Calculated properties

* K2La2Mn3O10 in I4/mmm: r2SCAN largest single-site spin moment (m_max) 2.960 Bohr magnetons
* InGaAl2N4 in Pm, +2% biaxial strain in the (001) plane: PBE unit-cell parameter a 5.371 Å, unit cell dimension b 3.311 Å, c lattice constant 5.615 Å, crystal density 4.898 g/cm3, mean NN distance 1.950 Å, shortest In–neighbor distance in the first coordination shell 2.118 Å
* Co3NiGe2 in Pm: PBEsol shortest Co–neighbor distance in the first coordination shell 2.322 Å, d_max from Co to its first coordination shell 2.739 Å
* InGa3Sb3As in Amm2: PBE atomic volume 30.0 A^3/atom
* S4TaW, two-dimensional crystal, +4.5% uniaxial strain along the shortest lattice vector: PBE unit-cell parameter a 3.420 Å, unit cell dimension b 5.610 Å, mean NN distance 2.439 Å, thickness d from the bottommost to the topmost atom 3.097 Å, shortest W–neighbor distance in the first coordination shell 2.414 Å, d_max from W to its first coordination shell 2.462 Å
* GaInSb2 in P3m1: PBEsol (remark: without LO-TO splitting) maximum zone-center phonon frequency (no LO-TO splitting) 205 cm-1
* RhCo5Al6 in P4/mmm: PBEsol formation energy -0.70 eV/atom
* MoS3SeW in Cm, +1.5% (100) biaxial strain: r2SCAN+D3(BJ) unit-cell parameter a 12.57 Å, unit cell dimension b 3.251 Å, c lattice constant 5.630 Å, crystal density 6.636 g/cm3, mean NN distance 2.432 Å, shortest W–neighbor distance in the first coordination shell 2.407 Å
* CaO6PbRu2 in I-42m: PBE computed band gap 0.00 eV
* AlAs3B2 in Cmcm: rev-vdW-DF2 atomic volume 20.3 A^3/atom
* Cu2GaAlO4 in P-3m1: PBE (remark: without LO-TO splitting) maximum zone-center phonon frequency (no LO-TO splitting) 747 cm-1
* Ge3N8Si3 in Imm2, -3% uniaxial deformation along [100]: PET-OMat-S (machine-learned potential) energy difference ΔE with respect to the unstrained lattice 13.72 meV atom⁻¹, axial stress under uniaxial loading (tensile positive) -16.09 GPa